Calculated properties

We ran DFT (PBE) on W3CP2 (space group R32, No. 155) and found that its mean atomic volume is 13.4 Å3/atom.